crystal & case & method & remark & stable charge state across the a-In$_{3}$GaZn$_{2}$O$_{8}$ band gap [e] \\
\hline
interstitial H near the a-Al$_{2}$O$_{3}$/a-In$_{3}$GaZn$_{2}$O$_{8}$ interface & host a-In$_{3}$GaZn$_{2}$O$_{8}$, depth from interface 2: 3.6 Å, bonded neighbors: 1 O at q = +1, 1 In and 1 Zn at q = -1 & HISS & one site in one model; shallow levels aren't counted & 1 \\